wurtzite ZnO [P63mc] by r2SCAN, of the electrons alone, at long wavelengths -> refractive index 2.091, birefringence 0.015; vs measured: refractive index 2.02 (average, white pigment), size of the birefringence 0.016 (zincite, at 589 nm, uniaxial positive)
AgBiO2 [P21/m] by r2SCAN, of the electrons alone, at long wavelengths -> refractive index 2.393, birefringence 0.251
TlScO2 [Pmmn] by r2SCAN, of the electrons alone, at long wavelengths -> refractive index 3.048, birefringence 1.449
Cs4KLiGa2F12 [R-3m] by r2SCAN, of the electrons alone, at long wavelengths -> refractive index 1.482, birefringence 0.007
TlPd3O4 [Fm-3m] by r2SCAN, of the electrons alone, at long wavelengths -> refractive index 3.270, birefringence 0.000
Pb2Al2O5 [C2/c] by r2SCAN, of the electrons alone, at long wavelengths -> refractive index 2.000, birefringence 0.105
kyawthuite (BiSbO4) [C2/c] by r2SCAN, of the electrons alone, at long wavelengths -> refractive index 2.225, birefringence 0.112
Na2ThSb2 [P-3m1] by r2SCAN, of the electrons alone, at long wavelengths -> refractive index 3.200, birefringence 0.702
SrZrO3 [R-3c] by r2SCAN, of the electrons alone, at long wavelengths -> refractive index 2.059, birefringence 0.029
KInO2 [R-3m] by r2SCAN, of the electrons alone -> refractive index 1.898, birefringence 0.169
Cs4Pb3F10 [Pc] by r2SCAN, of the electrons alone, at long wavelengths -> refractive index 1.628, birefringence 0.019
ζ-V2O5 by r2SCAN, of the electrons alone, at long wavelengths -> refractive index 2.237, birefringence 0.427; vs measured: V2O5 (Pmmn): refractive index 2.42